Calculated properties

| compound | space group | method | remark | energy of mixing from Pt8In and Pd8In in the I4/mmm structure [meV/atom] |
|---|---|---|---|---|
| Pd2Pt6In | #44 | vdW-DF-C09 | doubtful: it includes the strain energy of another functional's geometry | -20.33 |